When K6YZr4Se10 (0001) (space group R3m) is calculated with r2SCAN+rVV10, the specific surface energy is 0.30 J/m2.

We ran r2SCAN on NiHf6Te8 (11-23) (space group R-3) (spin-restricted) and found that its specific surface energy is 0.34 J/m2.

When LaNi5 (10-11) (space group P6/mmm) is calculated with LDA, the specific surface energy is 2.26 J/m2.

We ran r2SCAN on CsPb26HSe26 (110) (space group Fm-3m) and found that its specific surface energy is 0.29 J/m2.

We ran r2SCAN on the (0001) surface of ZrTe (space group P-6m2) and found that its specific surface energy is 1.37 J/m2.

We ran r2SCAN on CuSc3SiS7 (10-10) (space group P6_3) and found that its specific surface energy is 0.51 J/m2.

We ran r2SCAN on hexagonal Fe3Sn (0001) and found that its specific surface energy is 1.50 J/m2.

When the (11-20) surface of ThNiCu2 (space group R-3m) (no spin) is calculated with r2SCAN, the specific surface energy is 1.51 J/m2.

When the (01-15) surface of Hf6(CN2)C2N3 (space group P-3m1) is calculated with r2SCAN, the specific surface energy is 1.53 J/m2.

We ran r2SCAN+rVV10 on the (10-11) surface of BaLa2GeSe2 (space group P-3m1) and found that its specific surface energy is 0.84 J/m2.

We ran r2SCAN on ZrAl2Ge (101) (space group Pmma) and found that its specific surface energy is 1.20 J/m2.

We ran r2SCAN on KNaLa2V2O8 (100) (space group P4mm) and found that its specific surface energy is 0.96 J/m2.

We ran r2SCAN on Sc5Pd4Pt5ZnSn4 (01-13) (space group P3m1) and found that its specific surface energy is 1.33 J/m2.

When InPF6 (11-20) (space group R-3) is calculated with r2SCAN, the specific surface energy is 0.09 J/m2.

We ran r2SCAN on spinel Li2NiMn3O8 (111) (remark: may be polar) and found that its specific surface energy is 1.67 J/m2.

We ran r2SCAN+rVV10 on the (110) surface of Ge2ON2 (space group Imm2) (remark: may be polar) and found that its specific surface energy is 2.08 J/m2.

When Ca2As7I (210) (space group P2_13) is calculated with r2SCAN (remark: perhaps lowered by a distortion), the specific surface energy is 0.26 J/m2.

We ran r2SCAN on the (001) surface of Ba5Sc2Ti2O11F2 (space group I4/mmm) and found that its specific surface energy is 0.30 J/m2.

We ran r2SCAN on WGa4 (321) (space group Im-3m) and found that its specific surface energy is 1.58 J/m2.

When ZnRh2O4 (111) (space group Fd-3m) is calculated with r2SCAN (remark: may be polar), the specific surface energy is 1.81 J/m2.

When the (001) surface of Ru2Si (space group Pnma) is calculated with r2SCAN, the specific surface energy is 2.47 J/m2.

We ran r2SCAN+rVV10 on Ga5O6N (100) (space group C2/m) and found that its specific surface energy is 1.19 J/m2.

We ran r2SCAN on Pb3InRu4O14 (111) (space group C2) and found that its specific surface energy is 1.06 J/m2.

We ran r2SCAN on Na2Zn3O2Se2 (110) (space group C2/c) and found that its specific surface energy is 0.43 J/m2.